Simulation summary

Within transition-state theory on ωB97M-V//r2SCAN+rVV10, tricarbonyl(trimethylenemethane)ruthenium adsorbed on a full inhibitor layer of (dimethylamino)trimethylsilane (bound by SiMe3(NMe2) + H* → SiC3H9* + C2H7N; 2.5 per nm²), less one molecule per cell, on alpha-cristobalite SiO2(101) with 4.9 surface hydroxyls per nm² present as single silanols (1.63 nm² cell) (remark: not checked against measurements; with estimated vibrations) is found to have a Arrhenius activation energy of molecular desorption (250 °C) of 0.68 eV, a log10 of the rate constant of molecular desorption in s⁻¹ (150 °C) of 9.4, a log10 of the rate constant of molecular desorption in s⁻¹ (250 °C) of 11.0 and a log10 of the rate constant of molecular desorption in s⁻¹ (350 °C) of 12.0.
Tricarbonyl(trimethylenemethane)ruthenium adsorbed on a full inhibitor layer of CF3C2H4SH (bound by CF3C2H4SH → C3H4SF3* + ½ H2; 5.6 per nm²) on bare TiN(100) (1.78 nm² cell, gas at 10 Pa) was studied in transition-state theory on optB88-vdW//r2SCAN+rVV10 (remark: not checked against measurements; with estimated vibrations), where its log10 of the equilibrium fractional coverage by the intact molecule, ignoring reactions (250 °C) equals -10.9.
Within transition-state theory on rev-vdW-DF2//r2SCAN+rVV10, the reaction Mo(cht)(CO)3 → Mo(cht)(CO)2* + CO* (Mo(cht)(CO)3 = tricarbonyl(cycloheptatriene)molybdenum) at a full inhibitor layer of 3-hexyne (bound by hexyne → C6H9* + ½ H2; 3.4 per nm²), less one molecule per cell, on pristine W(110) (1.48 nm² cell, gas at 10 Pa) (remark: not checked against measurements; a spectator ligand has slipped on or left its metal; from a constrained structure, not a true saddle; the rate leaves out the wait in a deeper state, so may be far too fast; the top may be a constrained point on the way into the layer; with estimated vibrations) is found to have a log10 of the reverse rate constant in s⁻¹ (250 °C) of -8.1.
The reaction hexyne → C6H10* (in which the surface's O-H bond parts; hexyne = 3-hexyne) on disordered RuO2 layer on Ru(0001), with 3.8 OH per nm² (a model of ruthenium's native oxide) (1.57 nm² cell, gas at 10 Pa) was studied in transition-state theory on r2SCAN+rVV10 (remark: this method missed its lab check on sticking probabilities; one patch of a glass that a learned potential made; the saddle covers only part of the step), where its Arrhenius activation energy of the reaction from the adsorbed state (250 °C) equals 1.17 eV, its log10 of the prefactor of the reaction from the adsorbed state in s⁻¹ (250 °C) equals 13.8, its log10 of the rate constant of the reaction from the adsorbed state in s⁻¹ (250 °C) equals 2.6, its log10 of the reverse rate constant in s⁻¹ (250 °C) equals -14.8 and its log10 of the reaction probability per collision (250 °C) equals -3.8.
Within transition-state theory on optB88-vdW//r2SCAN+rVV10, the reaction HfCp2Cl2 → C10H9Cl2Hf* + H* (by C-H scission, with the H going to the surface's N; HfCp2Cl2 = dichlorobis(cyclopentadienyl)hafnium) on pristine cubic TaN(100), distorted (1.54 nm² cell, gas at 10 Pa) (remark: r2SCAN+rVV10 missed its lab check on sticking probabilities; a structure isn't fully relaxed; its electronic state is in doubt; the ideal slab's distortion is peculiar to this cell; with estimated vibrations) is found to have a log10 of the rate constant of the reaction from the adsorbed state in s⁻¹ (250 °C) of 5.5.
The reaction Ru(tmm)(CO)3 → C7H5O3Ru* + H* (by C-H scission, and then H2O leaves to the gas; Ru(tmm)(CO)3 = tricarbonyl(trimethylenemethane)ruthenium) at a full inhibitor layer of (dimethylamino)trimethylsilane (bound by SiMe3(NMe2) + H* → SiC3H9* + C2H7N; 2.8 per nm²), less one molecule per cell, on w-CoO(0001) with a bridging OH density of 5.7 × 10¹⁴ cm⁻² (Co native oxide model) (1.40 nm² cell, gas at 10 Pa) was studied in transition-state theory on HSE06-D3(BJ)//r2SCAN+rVV10 (remark: not checked against measurements; with estimated vibrations), where its Arrhenius activation energy of the reaction from the adsorbed state (250 °C) equals 1.22 eV, its log10 of the rate constant of the reaction from the adsorbed state in s⁻¹ (250 °C) equals 0.5, its log10 of the reverse rate constant in s⁻¹ (250 °C) equals 8.8, its Arrhenius activation energy of desorption of the gaseous product (250 °C) equals 0.83 eV, its log10 of the rate constant of desorption of the gaseous product in s⁻¹ (250 °C) equals 8.8 and its log10 of the reaction probability per collision (250 °C) equals -10.2.
The reaction O-H* + GaCl3 → O-GaCl2* + HCl at a full inhibitor layer of aniline (bound by aniline + OH* → C6H6N* + H2O; 4.2 per nm²) on a-HfO2 slab with 6.7 surface OH per nm² (1.19 nm² cell, gas at 10 Pa) was studied in transition-state theory on HSE06-D3(BJ)//r2SCAN+rVV10 (remark: not checked against measurements; one patch of a glass that a learned potential made; with estimated vibrations), where its log10 of the net rate per site in s⁻¹, ignoring competing reactions (150 °C) equals -8.2, its log10 of the net rate per site in s⁻¹, ignoring competing reactions (250 °C) equals -6.8 and its log10 of the net rate per site in s⁻¹, ignoring competing reactions (350 °C) equals -5.9.
Within transition-state theory on r2SCAN+rVV10, the reaction [C5H14NSi]* + Hf(NMe2)4 → NMe2* + [C5H14NSi]Hf(NMe2)3* (Hf(NMe2)4 = tetrakis(dimethylamido)hafnium) at a full inhibitor layer of (dimethylamino)trimethylsilane (bound by SiMe3(NMe2) → SiC5H14N* + ½ H2; 2.0 per nm²) on bare Rh(111) (0.99 nm² cell, gas at 10 Pa) (remark: not checked against measurements; from a constrained structure, not a true saddle; r2SCAN+rVV10's magnetism here may be an artefact; the final products' energy is unknown; with estimated vibrations) is found to have a log10 of the net rate per site in s⁻¹, ignoring competing reactions (150 °C) of -39.8, a log10 of the net rate per site in s⁻¹, ignoring competing reactions (250 °C) of -33.5 and a log10 of the net rate per site in s⁻¹, ignoring competing reactions (350 °C) of -29.2.